Simulation summary

Formula & Space group & Functional & Result \\
\hline
Zr₂Co₂Ag & P4/mbm & DFT (r2SCAN) & log moment slope with log volume 1.61; hydrostatic bulk modulus 128 GPa \\
Zr₆As₂S & C2/m & DFT (r2SCAN) & bulk modulus 128 GPa \\
Ca₃Ir & Pnma & DFT (r2SCAN) & colour CIELAB (L*) 75; colour CIELAB (a*) 4; colour CIELAB (b*) 1; colour CIELAB (C*) 4 \\
Y₄Ni₃Si & Pmm2 & DFT (r2SCAN) & absorption of a small sphere in water (400 to 700 nm) 21 μm²/μm³; absorption of a small sphere in water (700 to 1350 nm) 5.0 μm²/μm³ \\